compound  space group  case  functional  remark  result
TaGeP  P4/nmm  -  hybrid DFT (HSE06)  without LO-TO splitting  highest phonon wavenumber at q = 0 (without LO–TO splitting) 372 cm-1
alpha-tungstia  P4/nmm  -3.6% biaxial strain in the (100) plane  MS-PBEl  doubtful: the cell's symmetry or starting geometry may have kept it from a lower structure  strain energy 57.20 meV/atom; mean in-plane normal stress in the tension-positive convention -3.429 GPa
Ta2P3  P-6m2  -  hybrid DFT (HSE06)  -  formation enthalpy -0.77 eV per atom
AgCu3Cl4  I-42m  +0.8% biaxial strain in the (001) plane  hybrid DFT (HSE06)  -  lattice parameter along the a axis 5.657 angstrom; lattice parameter c 10.96 angstrom; volumetric mass density 4.170 g/cm3; avg. NN distance rNN 2.395 angstrom; shortest Cu nearest-neighbour distance 2.360 angstrom; distance from Cu to its farthest first-shell neighbor 2.374 angstrom
Cu3Ru5  P-6m2  -  PET-OMAD-S (machine-learned potential)  -  lowest ω_opt(Γ) (< 0 if imaginary) 59.01 cm-1
Be2SbN3  Cmc21  -  DD-RSH-CAM  -  computed minimum direct band gap 3.569 eV
AlGaIn2N4  P-42m  -1% biaxial strain in the (001) plane  MS-B86bl  -  cell volume per atom 13.2 Å³ per atom
CsK2As  Fm-3m  -  DFT (r2SCAN)  -  cell volume per atom 35.4 Å³ per atom
ZnV4C2S  P-6m2  -  r2SCAN+SOC  -  cell volume per atom 11.5 Å³ per atom
Sr6SiGeO2  Imm2  -  DFT (r2SCAN)  -  formation enthalpy -1.55 eV per atom
MoHfSe2Te2  P-3m1  -  optB88-vdW  -  cell volume per atom 25.5 Å³ per atom
InMoZr2  P4/mmm  -  DFT-PBEsol  -  incompressibility 127 GPa
YLaO4  P1  +4.5% biaxial strain in the (010) plane  PET-OMAD-S+D3(BJ) (machine-learned potential)  -  cell volume per atom 14.6 Å³ per atom
SrZn2Bi2  P-3m1  -  DFT (LDA)  without LO-TO splitting  highest phonon wavenumber at q = 0 (without LO–TO splitting) 153 cm-1
InPt5  P2/m  -  OFR2  -  density of states within about 0.4 eV of the Fermi energy 0.833 states/eV per atom
zinc tin nitride (ZnSnN2)  R3m  -  hybrid DFT (HSE06)  -  computed E_gap 0.00 eV